- Sb2RuCoO6 (space group P4mm), at 1 GPa: rev-vdW-DF2 magnetization M 0.2 μB per atom
- trigonal SnSSe (space group P3̄m1, trigonal), (0001)-plane biaxial strain: -1.6%: PBE+D3(BJ) (remark: doubtful) one-third of the trace of the high-frequency dielectric tensor 9.942